With HSE, we obtain for a neutral vacancy on the aluminum sublattice (next to 2 N) in Al₃Ga₃NAs₅ [#6] (24-atom cell) a density of states within about 0.4 eV of the Fermi level of 0.198 states/eV per atom. With GGA-PBEsol, we obtain for Ag₄Zn₄Pt [#8] a formation energy of -0.13 eV/atom. With HSE, we obtain for a neutral carbon-on-nitrogen antisite (site 3 of 3) in VZr₄C₂N₃ [#44] (30-atom cell, from the pure elements) (remark: doubtful: it includes the strain energy of another functional's geometry) a formation energy of 1.53 eV. Calculations on SnGeTe2 [Cmcm] with rVV10 (remark: doubtful: it relaxed to a cell whose proportions differ from the given one's by over 8%) yield a formation energy of -0.13 eV/atom.